GGA-PBE predicts that Co4MnW3P4 in Pm has an E_form of -0.48 eV per atom.
PBE+D3(BJ) gives a sheet of SnSTe in P3m1 (1 layer) an E_form of -0.15 eV per atom.
rev-vdW-DF2 predicts that Sn4Si4C5Ge3 in Pm (remark: doubtful: it includes the strain energy of another functional's geometry) has an E_form of 0.52 eV per atom.
Experimentally, ZnO (zincite, P63mc) has a formation enthalpy of -348.3 kJ/mol (298 K). GGA-PBEsol gives ZnO in P42/mnm an E_form of -1.46 eV per atom.
PBEsol+D3(BJ) gives InGaSeTe in P3m1 (remark: doubtful: it includes the strain energy of another functional's geometry) an E_form of -0.31 eV per atom.
r²SCAN predicts that a two-dimensional (2D) nanosheet of tetradymite-type Bi2Te2Se in R-3m (1L) (remark: doubtful: it includes the strain energy of another functional's geometry) has an E_form of -0.33 eV per atom.
r²SCAN predicts that TaSiC2 in P3m1 (remark: doubtful: it includes the strain energy of another functional's geometry) has an E_form of -0.11 eV per atom.
TPSS gives BiSbSe2Te in R3m (remark: doubtful: it includes the strain energy of another functional's geometry) an E_form of -0.25 eV per atom.
PET-OMat-S (machine-learned potential) gives KNdTe2 in R-3m an E_form of -1.43 eV per atom.
r2SCAN+rVV10 gives YScInN3 in I4mm an E_form of -1.39 eV per atom.
GGA-PBEsol gives NbWO4 in Cmmm an E_form of -2.26 eV per atom.
In the lab, NaNO2 (Imm2) shows a formation enthalpy of -358.7 kJ/mol, or -0.9294 eV/atom (298 K). GGA-PBEsol gives NaNO2 in Imm2 (remark: doubtful: it includes the strain energy of another functional's geometry) an E_form of -0.94 eV per atom.
rev-vdW-DF2 gives ordered Sn0.5Ge0.5Bi2Te4 in C2/m an E_form of -0.22 eV per atom.
When TaS2 (hexagonal) is measured, the formation enthalpy is -354 kJ/mol (298 K). PBE+D3(BJ) predicts that TaS2 in R-3m has an E_form of -1.14 eV per atom.
rSCAN predicts that BaSrAlNbO6 in I4/mmm (remark: doubtful: it includes the strain energy of another functional's geometry) has an E_form of -3.26 eV per atom.
r2SCAN+D4 predicts that ordered InSe0.75S0.25 in Pmn21 (remark: doubtful: it includes the strain energy of another functional's geometry) has an E_form of -0.68 eV per atom.